Simulation summary

## Ta₂W₅ [R3̄m, no. 166], Hf(W) (next to 4 Ta and 4 W), substitution level 1/20
hybrid DFT (HSE06) results
energy of substitution: 0.96 eV

## stannite-type Cu₂HgSnSe₄, Mg(Sn), substitution level 1/4
DFT (LDA) results
remark: doubtful: it includes the strain energy of another functional's geometry
energy of substitution: -0.92 eV

## Ga₂Al₃N₂P₃ [P1, no. 1], Ge(Al) (site 2 of 3), substitution level 1/9
SCAN+rVV10 results
remark: doubtful: it includes the strain energy of another functional's geometry
energy of substitution: 2.38 eV

## Ca₂YPt₉ [C2/m, no. 12], Hf(Ca), substitution level 1/6
r2SCAN+D3(BJ) results
remark: doubtful: it includes the strain energy of another functional's geometry
energy of substitution: 0.73 eV

## MgBi₄O₈ [P1, no. 1], Sn(Bi) (site 3 of 4), substitution level 1/8
DFT (r2SCAN) results
energy of substitution: -1.84 eV

## Zr₅GeSb₃ [P6₃/mcm, no. 193], Ga(Ge), substitution level 1/4
hybrid DFT (HSE06) results
energy of substitution: 0.16 eV

## palladium silicide (Pd₂Si) [P31m, no. 157], Co(Pd) (4-fold site), substitution level 1/18
MS0 results
remark: doubtful: it includes the strain energy of another functional's geometry
energy of substitution: 0.99 eV

## Na₂SrThTe₄ [P2/m, no. 10], S(Te) (next to 3 Na, 1 Sr and 2 Th), substitution level 1/16
DFT (PBEsol) results
energy of substitution: -0.97 eV

## indium bismuthide (InBi) [P4/nmm, no. 129], Ru(In), substitution level 1/16
hybrid DFT (HSE06) results
remark: doubtful
energy of substitution: 1.33 eV

## Zr₂Ag₃ [I4/mmm, no. 139], substitutional vanadium impurity at the Zr site, substitution level 1/10
r2SCAN+D3(BJ) results
energy of substitution: 1.13 eV

## Co₂HfSi₂ [I4/mmm, no. 139], Ge(Co), substitution level 1/10
r2SCAN+rVV10 results
energy of substitution: 2.61 eV

## SrCa₂Cu₂ [P4/mbm, no. 127], Hf(Sr), substitution level 1/6
DFT (PBEsol) results
energy of substitution: 0.80 eV

## monoclinic strontium orthosilicate, Rh(Sr) (17-fold site), substitution level 1/8
BLYP results
remark: doubtful: it includes the strain energy of another functional's geometry
energy of substitution: 8.10 eV

## BaMgAg [Pnma, no. 62], In(Mg), substitution level 1/8
DFT (PBEsol) results
energy of substitution: -0.54 eV

## Y₂Sb [I4/mmm, no. 139], Bi(Sb), substitution level 1/10
DFT (r2SCAN) results
energy of substitution: 0.63 eV

## In₄N₂PSb [Amm2, no. 38], Ru(Sb), substitution level 1/4
DFT (PBEsol) results
energy of substitution: -0.26 eV

## Cd₃AsI₃ [Pm, no. 6], Al(Cd) (site 3 of 3), substitution level 1/12
PET-OMat-S+D3(BJ) (machine-learned potential) results
energy of substitution: 0.10 eV

## germanium disulfide (GeS₂) [Fdd2, no. 43], C(Ge) (site 2 of 2), substitution level 1/12
hybrid DFT (HSE06) results
energy of substitution: 3.13 eV

## chalcopyrite silver indium telluride, Pt(Ag), substitution level 1/8
DFT (r2SCAN) results
energy of substitution: 1.01 eV

## Ca2MoN3 [P-1], S substituting for N (site 2 of 3), 1 in 18
DFT (r2SCAN) results
energy of substitution: 0.50 eV

## Sc₄FeCo₃ [I4/mmm, no. 139], Ga(Co) (site 1 of 2), substitution level 1/12
r2SCAN+rVV10 results
energy of substitution: -0.63 eV

## Co₂Al₅ [P6₃/mmc, no. 194], Cd(Al) (next to 10 Al and 3 Co), substitution level 1/20
hybrid DFT (HSE06) results
energy of substitution: 1.34 eV

## pentavanadium octasulfide (V₅S₈) [C2/m, no. 12], Ru(V) (site 1 of 3), substitution level 1/10
DFT (PBEsol) results
energy of substitution: 1.06 eV

## Ba₂AgO₆I [R3̄, no. 148], Te(I), substitution level 1/4
hybrid DFT (HSE06) results
remark: doubtful: it includes the strain energy of another functional's geometry
energy of substitution: -1.29 eV